Compound & Case & Theory & Remark & Vibrational frequency in the harmonic approximation [cm-1] \\
\hline
clean Si(001)-2×1 & band of the rock of AsH2 bonded to Si (one mode per cell) at the reacting site after the step AsH3(g) → AsH2* + H* (at the two atoms of one dimer (bare Si and bare Ge)), 2.4 nm² cell & rev-vdW-DF2 & the product may have lower forms & 610 \\
amorphous SiO2 with 4.1 OH per nm² & band of the O-H stretch of hydrogen-bonded OH bonded to Si (the lower in wavenumber of 2 such; one mode per cell), 1.5 nm² cell & HSE06-D3(BJ) & such values missed their lab check in r2SCAN+rVV10; one small patch, and a learned potential made the glass & 3505 \\